Formula	System	Functional	Remark	Result
m-HfO₂(-111) surface with mixed hydroxylation, 2.3 bridging and 2.3 terminal OH per nm²	reaction O-H* + SiMe2(NMe2)2 → O-SiMe2(NMe2)* + HNMe2 (first ligand exchange), 1.31 nm² supercell	rev-vdW-DF2//r2SCAN+rVV10	not checked against measurements	reactant adsorption energy (negative if bound) -1.10 eV; energy of reaction from isolated reactants to isolated products, at the best site identified -1.49 eV
clean Y₂O₃(111) slab with the bixbyite structure	ligand transfer O* + Hacac → O-H* + acac*, which hands acac to a top Y atom (originally bonded to 5 O), 1.94 nm² supercell	HSE06-D3(BJ)//r2SCAN+rVV10	not checked against measurements	reactant adsorption energy before reaction (negative means binding) -1.64 eV; ΔE from the separated reactants to the product -2.66 eV; reaction energy (from the separated reactants to the product, in the surface's lowest form found) -3.21 eV
Si(100)-(2×1), with one Cl on each dimer atom	etch step (*Ge)2(*SiCl)SiCl + Cl(g) → (*Ge)2SiCl2 + *SiCl• (Cl• breaking the Si-Si dimer bond; Ge in place of two of the site's Si neighbours), 1.18 nm² cell	rev-vdW-DF2//r2SCAN+rVV10	not checked against measurements; without the halogen atom's spin-orbit coupling	reactant adsorption energy before reaction (negative means binding) -0.42 eV
low-cristobalite SiO₂(101) carrying 4.9 single (Q³) SiOH groups per 100 Å²	reaction O-SiHCl2* + H → O-SiHCl* + HCl (ligand's removal by a hydrogen atom; following O-H* + SiHCl3 → O-SiHCl2* + HCl; the grafted Si is bonded to one O of the surface), cell area 1.63 nm²	rev-vdW-DF2//r2SCAN+rVV10	not checked against measurements; no other adsorption site was searched	E_ads before reaction (negative = bound) -0.07 eV
Cl/Si₀.₅Ge₀.₅(100)-(2×1) at a coverage of one Cl on each dimer atom	etch step (*Ge)2(*SiCl)GeCl + HCl(g) → (*Ge)(*SiCl)GeCl2 + *GeH (HCl breaking the Ge-Ge back bond), initial d(Ge–Cl) = 2.16 Å, d(Ge–Ge) = 2.44 and 2.45 Å, d(Ge–Si) = 2.47 Å at the reacting Ge, 2.45 Å bond cleaved, 1.22 nm² supercell	HSE06-D3(BJ)//r2SCAN+rVV10	not checked against measurements; one random arrangement of the alloy	E_ads of the reactant (negative if bound) -0.17 eV; reaction energy ΔE_r (product relative to isolated reactants) 0.41 eV
α-AlF₃(01-12) carrying one AlF₃ adspecies	ligand transfer F* + SiCl3(CH3) → Cl* + SiFCl2(CH3), which hands Cl to the added Al atom (originally bonded to 5 F), 1.92 nm² supercell	HSE06-D3(BJ)//r2SCAN+rVV10	not checked against measurements	reactant adsorption energy before reaction (negative means binding) -0.77 eV; E_rxn, isolated reactants to isolated products -0.19 eV; ΔE from separated reactants to adsorbed products, prior to desorption -1.27 eV; E_des(product) 1.08 eV
Ge(100)-(2×1) with H-Ge-Ge-H surface dimers	reaction Ge-H* + MoO2Cl2 → Ge-MoO2Cl* + HCl (ligand exchange on a hydrogen-ended surface), 1.28 nm² supercell	RPBE//r2SCAN+rVV10	not checked against measurements	reactant adsorption energy (negative if bound) 0.39 eV; energy of reaction between isolated reactants and isolated products 0.84 eV; energy of the adsorbed products relative to the separated reactants, before desorption 1.03 eV; energy required to desorb the gaseous product -0.19 eV
adsorbate-free wurtzite ZnO(10-10)	ligand transfer O* + MoF6 → O-MoF5* + F*, which hands F to a top Zn atom (originally bonded to 3 O), 1.34 nm² supercell	RPBE//r2SCAN+rVV10	not checked against measurements	reactant adsorption energy before reaction (negative means binding) -0.65 eV; ΔE from the separated reactants to the product -0.80 eV
Al₂O₃(0001) (α phase, bare surface)	ligand transfer O* + Hacac → O-H* + acac*, which hands acac to a top Al atom (originally bonded to 3 O), 1.37 nm² supercell	RPBE//r2SCAN+rVV10	not checked against measurements	reactant adsorption energy before reaction (negative means binding) -0.61 eV; ΔE from the separated reactants to the product -1.67 eV
clean Si₀.₇₅Ge₀.₂₅(001)-(2×1) surface	reaction Si2H6(g) → Si2H5* + H* (dissociative adsorption) at the two atoms of one dimer (bare Si and bare Si), 2.41 nm² supercell	RPBE//r2SCAN+rVV10	not checked against measurements; one random arrangement of the alloy	reactant adsorption energy (negative if bound) 0.15 eV; ΔE_rxn from the separated reactants to the product -1.53 eV
otherwise H-saturated 4H-SiC(000-1)	reaction SiHCl(g) → SiHCl* (addition to dangling bonds; the Si atom bridges the two sites) at two neighbouring top atoms (bare C and bare C), 0.98 nm² supercell	RPBE//r2SCAN+rVV10	not checked against measurements; one of the step's bonds has already formed	reactant adsorption energy (negative if bound) -2.29 eV
GaN(000-1):H	reaction Ga(CH3)3(g) + H* → Ga(CH3)2* + CH4(g) (exchange with a surface group; the molecule's C atom bonds to the surface group's H atom, and the rest of the molecule stays on the surface) at a surface N atom, three-quarters of the surface atoms H-terminated, A = 1.05 nm² per cell	ωB97M-V//r2SCAN+rVV10	not checked against measurements	reactant adsorption energy (negative if bound) -1.83 eV; energy of reaction between isolated reactants and isolated products -0.98 eV; energy of the adsorbed products relative to the separated reactants, before desorption -1.18 eV; energy required to desorb the gaseous product 0.19 eV
O(2×2)/Ru(0001) (θ = 0.25 ML, hcp hollow)	reaction Ru(dmbd)(CO)3 → C9H9O3Ru* + H* (dissociative adsorption; dmbd = 2,3-dimethylbutadiene), 1.01 nm² supercell	r2SCAN+rVV10	not checked against measurements	reactant adsorption energy (negative if bound) -3.73 eV; ΔE_rxn from the separated reactants to the product -2.13 eV
hydroxylated monoclinic ZrO₂(001) surface with a bridging OH density of 7.5 nm⁻²	reaction O-H* + AlMe2(OiPr) → O-AlMe(OiPr)* + CH4 (first ligand exchange), 1.07 nm² supercell	RPBE//r2SCAN+rVV10	not checked against measurements	reactant adsorption energy (negative if bound) -0.64 eV; energy of reaction between isolated reactants and isolated products -1.44 eV; energy of reaction from isolated reactants to isolated products, at the best site identified -2.55 eV; energy of the adsorbed products relative to the separated reactants, before desorption -1.35 eV; energy required to desorb the gaseous product -0.08 eV
bare NiSi(010) surface, indexed in Pnma with b as the shortest axis	etch step NF3(g) → F (on 1 Si) + NF2 (on 1 Si) (NF3 breaking its N-F bond), 1.13 nm² supercell	r2SCAN+rVV10	not checked against measurements; the surface is metastable, as it has a lower form	reactant adsorption energy before reaction (negative means binding) -0.45 eV; ΔE from the separated reactants to the product -4.69 eV
β-Si₃N₄ (0001) slab with 6.0 surface NH₂ and 6.0 surface NH per square nanometer	etch step (*N)Si(OH)3 + H2O(g) → *NH + Si(OH)4(g) (H2O breaking the last Si-N back bond; once the site has reacted with 2 H2O), 1.50 nm² supercell	r2SCAN+rVV10	not checked against measurements	reactant adsorption energy before reaction (negative means binding) -0.59 eV; E_rxn, isolated reactants to isolated products -0.08 eV; ΔE from separated reactants to adsorbed products, prior to desorption -1.32 eV; E_des(product) 1.24 eV
bare anatase TiO2(001)	etch step CHF3(g) → CF2 (near the surface, with no covalent bond to it) + F (on 1 Ti) + H (on 1 O) (CHF3 breaking its C-F bond), 1.28 nm² cell	HSE06-D3(BJ)//r2SCAN+rVV10	not checked against measurements	reactant adsorption energy before reaction (negative means binding) -0.56 eV; ΔE from the separated reactants to the product -0.06 eV
adsorbate-free Co(0001)	reaction MoOCl4 → MoOCl3* + Cl* (dissociative adsorption), 0.84 nm² supercell	r2SCAN+rVV10	not checked against measurements	reactant adsorption energy (negative if bound) -4.33 eV; ΔE_rxn from the separated reactants to the product -4.50 eV; reaction energy ΔE, separated reactants → product, at the most favorable site found -4.78 eV
H-covered diamond(001)-2×1	reaction H(g) + H* → H2(g) (abstraction by a radical) at a surface C atom, 1.01 nm² supercell	HSE06-D3(BJ)//r2SCAN+rVV10	not checked against measurements	reactant adsorption energy (negative if bound) 0.01 eV; energy of reaction between isolated reactants and isolated products 0.11 eV; energy of the adsorbed products relative to the separated reactants, before desorption 0.03 eV; energy required to desorb the gaseous product 0.08 eV
otherwise H-covered AlN(0001)	reaction GaCH3(g) + NH2* → NH(GaH(CH3))* (insertion in a surface bond) at a surface Al atom, H on three top atoms in four, a neighbouring Al bears H, 1.00 nm² cell	r2SCAN+rVV10	not checked against measurements; an electron probably moves on adsorption; the surface has already gained unpaired spins; the surface rearranged as it relaxed	reactant adsorption energy (negative if bound) -1.22 eV
(10-14) MgCl₂	ligand transfer Cl* + Sn(acac)2 → acac* + SnCl(acac), which hands acac to a top Mg atom (originally bonded to 5 Cl), 1.56 nm² supercell	ωB97M-V//r2SCAN+rVV10	not checked against measurements	reactant adsorption energy before reaction (negative means binding) -1.82 eV; E_rxn, isolated reactants to isolated products -0.64 eV; ΔE from separated reactants to adsorbed products, prior to desorption -1.22 eV; E_des(product) 0.58 eV